First-principles data

With LDA on rescaled PBEsol geometries, we obtain for the surface step with line direction [1-12] on the (110) plane of cubic Cu (Fm-3m) (unreconstructed, monatomic step, from vicinal (13 11 -1), terrace width 12.4 Å) (remark: the same calculation in r2SCAN+rVV10 missed its lab check) an E_step per period along the step of 175 meV and a step line energy of 40.6 meV/Å.
Calculations on an O atom (bonded to 2 In and 2 Ga; 3.00 Å from the defect) at an O vacancy (charge 0; the missing O was bonded to 1 In, 1 Ga and 1 Zn; nearest metals In at 1.4 Å, Ga at 1.6 Å, Zn at 2.3 Å, Zn at 2.8 Å and Zn at 3.0 Å) in a-InGaZnO₄ with r2SCAN (remark: such values missed their lab check; a learned potential made the glass) yield a C_Q(¹⁷O) of 2.27 MHz and a quadrupolar asymmetry of 0.39.
Calculations on NH adsorbed on Ru(10-11) with rev-vdW-DF2 yield an adsorbate net charge from Bader charge analysis of -0.69 e, a work function change upon adsorption at one adsorbate per 0.93 nm² of -0.31 eV and a maximum harmonic vibrational wavenumber of the adsorbate of 3311 1/cm.
With r²SCAN+rVV10, we obtain for a (001)-cut slab of θ-Al₂O₃ (C2/m) with 6 cationic layers and vacuum on both sides (11.8 × 2.9 × 5.6 Å cell setting, 2×1 lateral supercell, uptake of 5 H₂O per 34 Å² of each surface) (remark: not checked against measurements) a total energy minus the energies of α-phase bulk (corundum, R-3c) and isolated H₂O at 0 K of -137.9 meV per cation and an energy of the crystal that it was cut from relative to the bulk α (corundum, R-3c) phase of 76.9 meV per cation.